DFT results

Calculations on Hf2NiPdCu2Al2 [P-4m2] with DFT-r2SCAN yield an average volume per atom of 14.8 Å³ per atom. Calculations on MnFe3As4 [Pm] with DFT-r2SCAN yield a shortest Fe–As bond length of 2.37 Å and a shortest Mn–As bond length of 2.44 Å. With r²SCAN+rVV10, we obtain for BaCdSiSe4 [Ama2] an average volume per atom of 29.1 Å³ per atom. With r²SCAN+rVV10, we obtain for C15H12N4O4S [P-1] a computed smallest direct band-gap energy Eg,dir of 2.11 eV. Calculations on ZnSn [P63/mmc] with DFT-r2SCAN yield an average volume per atom of 21.8 Å³ per atom. Calculations on ThPtH [P21/m] with DFT-r2SCAN yield a N(EF) with SOC of 0.40 per eV per atom. Calculations on TaCl2F2 [Immm] with DFT-HSE06 yield a computed smallest direct band-gap energy Eg,dir of 3.26 eV, a computed electronic band gap Eg with SOC included of 3.05 eV and a computed smallest same-k valence-to-conduction gap with SOC of 3.22 eV. Calculations on trirutile magnesium tantalate with DFT-r2SCAN yield an electron occupation of the 5d subshell per tantalum atom of 2.3, an occupied Ta 5d band center relative to the valence band maximum of -4.12 eV, an electron occupation of the 2p subshell per oxygen atom of 5.0 and an occupied O 2p band center relative to the valence band maximum of -2.68 eV. Calculations on CaLaRu2Si4 [Pm] with DFT-r2SCAN yield a second-order elastic constant C44 of 65.2 GPa, a second-order elastic constant C55 of 54.0 GPa, a second-order elastic constant C66 of 72.9 GPa, a second-order elastic constant C15 of -8.2 GPa, a second-order elastic constant C25 of 16.6 GPa and a second-order elastic constant C35 of -15.6 GPa. Calculations on Y2IrSn4 [Amm2] with DFT-r2SCAN yield a Drude plasma energy ħΩ_p of 3.56 eV, an rms band velocity at the Fermi level of 5.10 ×10⁵ m/s, a resistivity–mean free path product (ρλ) of 21.2 ×10⁻¹⁶ Ω m², a smallest intraband plasma frequency of 2.37 eV, a ħω_p (max) of 4.16 eV and a ρλ product along the best axis of 15.1 ×10⁻¹⁶ Ω m². With DFT-r2SCAN, we obtain for HfTiRhIr [F-43m] a Drude plasma energy ħΩ_p of 5.76 eV, an rms band velocity at the Fermi level of 4.44 ×10⁵ m/s and a resistivity–mean free path product (ρλ) of 6.85 ×10⁻¹⁶ Ω m². Calculations on CsNiUTe3 [Cmcm] with r²SCAN+rVV10 yield an average volume per atom of 34.0 Å³ per atom.